First-principles data

monoclinic HfO2 (P21/c), Ni on Hf's site, charge +2, spin 1, about C1 symmetry, nucleus: Ni with 6 O at 1.84 to 2.01 Å, part of the defect, 1.94 Å from the atom with the most spin by PBEsol on HSE06 geometries (remark: transition-metal guests' couplings missed their lab check; a lower, rearranged state exists; much of the isotropic part may be the PAW potential's error; the orbital term is left out, and may be large) → isotropic ⁶¹Ni hyperfine coupling a 6.42 MHz